crystal, symmetry, functional, remark, result
Ag1 As1 Cu1 O4, I4̄, DFT-r2SCAN, -, net magnetization 0.14 μB/atom
Au1 Li5 O2 Te1, P4/mmm, DFT-PBEsol, -, lowest optical phonon frequency at Γ (imaginary shown as negative) 81.31 cm⁻¹
Hf3 Mg3 Ni1 Pd5, Cmm2, optB88-vdW, doubtful: it includes the strain energy of another functional's geometry, ΔE_mix vs. P4/mmm MgHfPd₂ and P4/mmm MgHfNi₂ 1.126 meV per atom
Al3 Nb2 Ta1 Ti3 W3, Cmm2, DFT-PBEsol, -, density of states within about 0.4 eV of the Fermi energy 0.573 states/eV per atom; polycrystalline shear modulus in the Voigt-Reuss-Hill approximation 73.33 GPa; Young's modulus E in the Hill approximation 192.6 GPa; ω_max(Γ) of the simulation cell 331.5 cm⁻¹; ΔE_mix vs. P4mm TiNbWAl and P4mm TiTaWAl 0.325 meV per atom; ν_H 0.313
Ge4 Se1 Sn2 Te5, P3m1, rev-vdW-DF2, -, formation enthalpy -0.22 eV per atom
In1 La1 Se2, Amm2, DFT-PBEsol, -, crystal density 6.709 g/cc; average nearest-neighbour interatomic distance 2.843 Å; lattice parameter along the a axis 4.412 Å; length of lattice vector b 4.115 Å; unit-cell parameter c 11.22 Å; d_avg (Se site to first-shell neighbours) 3.031 Å
Li3 P1 Se3 Te1, Cm, MACE-MPA-0 (machine-learned potential), -, lowest optical phonon frequency at Γ (imaginary shown as negative) 43.31 cm⁻¹
Cu1 In1 Pt2, I4/mmm, WC, -, density of states within about 0.2 eV of the Fermi energy 0.282 states/eV per atom; Fermi velocity averaged over the Fermi surface 9.453 10⁵ m/s